Calculated properties

Hg$_2$Zn$_2$Se$_3$Te in Cm, +1.2% biaxial strain in the (001) plane by r2SCAN meta-GGA (remark: without LO-TO splitting) → highest-frequency Γ mode without LO–TO splitting 205 cm⁻¹